Calculations on MgCoNi2B (P4/mmm) with vdW-DF (remark: doubtful: the average over energy may be far from the value at the Fermi level itself, and can even change the other way) yield an electronic DOS in a window of about ±0.2 eV centered on the Fermi energy of 0.402 states/eV per atom.
With HSE06, we obtain for tetragonal In3Ga2N4As (I-4m2) an electronic DOS in a window of about ±0.2 eV centered on the Fermi energy of 0.071 states/eV per atom.